Na₂NiO₂ [No. 36] by PBE -> E_f -1.18 eV per atom
BaZnOTe [No. 156] by HSE06 -> E_f -1.75 eV per atom